Ge3InGaTe6 (R3m) was studied in r²SCAN+SOC, where its DOS within ~0.4 eV of EF equals 0.264 states/eV per atom.
Within HSE06 hybrid DFT, ZrTa₂CN₂ (Pm) is found to have a DOS within ~0.4 eV of EF of 0.303 states/eV per atom.
V2NiPt2Pd (Pmm2) was studied in r2SCAN meta-GGA, where its DOS within ~0.4 eV of EF equals 0.750 states/eV per atom, its highest Gamma-point phonon wavenumber of the calculated cell equals 266.6 cm⁻¹ and its ΔE_mix vs. Pmm2 V₂Pt₃Pd and Pmm2 V₂Ni₃Pd equals -19.24 meV/atom.
Within PBEsol+SOC, Al₂Ag₃La (P6/mmm) is found to have a DOS within ~0.4 eV of EF of 0.576 states/eV per atom.
ordered WReS₃.₅Se₀.₅ (P3m1) was studied in DFT-LDA, where its DOS within ~0.4 eV of EF equals 0.490 states/eV per atom.
Within HISS, Nb2Te (P4/nmm) is found to have a DOS within ~0.4 eV of EF of 0.515 states/eV per atom.
Within r²SCAN-L, CaZn2SiGe (Cmcm) is found to have a DOS within ~0.4 eV of EF of 0.226 states/eV per atom.
Within LAK, Pt3SiGe (Cmcm) is found to have a DOS within ~0.4 eV of EF of 0.345 states/eV per atom.